Computed values

vdW-DF2 run on Ga6AlBN4As4 [P1, #1] (remark: doubtful: this method may have relaxed the cell to another structure than the given one) finished: E_form = -0.11 eV/atom
PET-MAD-S 1.6 (machine-learned potential) run on MgY3Rh3Zn2 [Amm2, #38] finished: E_form = -0.73 eV/atom
r²SCAN+D3(BJ) run on C4H8N2S4 [C2/m, #12] finished: E_form = -0.05 eV/atom
DFT-PBEsol run on Ni5O8 [F-43m, #216] finished: E_form = -0.81 eV/atom
PET-OMAD-S (machine-learned potential) run on Hf4Mo [C2/m, #12] finished: E_form = 0.04 eV/atom
DFT (r2SCAN) run on LiGaSnSe4 [Aem2] finished: E_form = -0.73 eV/atom
r²SCAN+rVV10+SOC run on In7GaP5Sb3 [R3m] (remark: doubtful: it includes the strain energy of another functional's geometry) finished: E_form = -0.26 eV/atom
DFT (r2SCAN) run on MnAg3 [I4/mmm, #139] (remark: not the ground state) finished: E_form = 0.04 eV/atom
SevenNet-0 (machine-learned potential) run on Ga5N2P2Sb [R3m] finished: E_form = -0.09 eV/atom
rev-vdW-DF2 run on TiMoReS6 [Cm] finished: E_form = -1.04 eV/atom
r²SCAN+rVV10 run on Sr2Ni2As2N [C2/m, #12] (remark: doubtful: it includes the strain energy of another functional's geometry) finished: E_form = -0.79 eV/atom
DFT-PBEsol run on Sc4TeS2 [Cmcm, #63] finished: E_form = -1.52 eV/atom
DFT (r2SCAN) run on Cs2NiTe2 [C2/m, #12] (remark: doubtful: it includes the strain energy of another functional's geometry) finished: E_form = -0.81 eV/atom
hybrid DFT (HSE06) run on Mo3Rh2Cu3 [R32, #155] finished: E_form = 0.21 eV/atom
hybrid DFT (HSE06) run on HfZr3Pt4Pd8 [I4/mmm, #139] finished: E_form = -1.09 eV/atom
PET-OMat-S (machine-learned potential) run on TaV3Ni4 [Pmm2] finished: E_form = -0.18 eV/atom
PET-OMat-S (machine-learned potential) run on Nb5Co [Cmmm] finished: E_form = 0.00 eV/atom
DFT (r2SCAN) run on Rh5Ni [Cmmm, #65] finished: E_form = 0.05 eV/atom
hybrid DFT (HSE06) run on Pd5Pt [P-62m] finished: E_form = 0.03 eV/atom
DFT (r2SCAN) run on Cs6RbKAg4P4 [Cm, #8] (remark: doubtful: it includes the strain energy of another functional's geometry) finished: E_form = -0.40 eV/atom
DFT (LDA) run on Ti3AlN2 MAX phase (remark: doubtful: it includes the strain energy of another functional's geometry) finished: E_form = -1.67 eV/atom
DFT-PBEsol run on Au4Ni2Li3 [C2/m, #12] finished: E_form = -0.24 eV/atom
DFT-PBEsol run on Sr3RhC3P2N [Pm] finished: E_form = -0.32 eV/atom
optB88-vdW run on Hf5Sb4 [P63/mcm, #193] (remark: doubtful: it includes the strain energy of another functional's geometry) finished: E_form = -0.33 eV/atom